Ge7Si5C2 (R3m) was studied in DFT (PBEsol), where its E_f equals 0.36 eV/atom.
Ti5VSn2O2 (Amm2) was studied in PET-OMat-S (machine-learned potential) (remark: doubtful: it relaxed to a cell whose proportions differ from the given one's by over 8%), where its average volume per atom equals 15.1 Å³ per atom.
Pd2BiTe3 (P-3m1) was studied in r2SCAN+rVV10, where its average DOS within approximately ±0.4 eV of the Fermi level equals 0.461 states/eV per atom.
A neutral Mn-on-Ni antisite (Mn_{Ni}) (site 3 of 3) in Mn2Fe3Ni5 (P2/m) (30-atom cell, from the pure elements) was studied in MACE-MPA-0 (machine-learned potential), where its formation energy E_f equals 0.43 eV.
Within DFT (r2SCAN), Mo replacing Ga (Mo_{Ga}) in 3R-copper(I) gallium oxide (14.3% Mo) is found to have a net spin magnetization integrated over the cell of 3 μB.
Within N12, the (100) BeHg3S4 surface (I-42m) (8.4 Å film) (remark: doubtful: it includes the strain energy of another functional's geometry) is found to have a γ_surf of 0.45 J m⁻².
Within DFT (r2SCAN), a neutral vacancy on the Y sublattice (V_{Y}) (14-fold site) in Y5Ni2Sn (Fmmm) (32-atom cell) is found to have an average DOS within approximately ±0.4 eV of the Fermi level of 0.973 states/eV per atom.
the (100) La2Ir2Ni surface (Immm) (4.3 Å film) was studied in hybrid DFT (HSE06) (remark: doubtful: it includes the strain energy of another functional's geometry), where its γ_surf equals 1.18 J m⁻².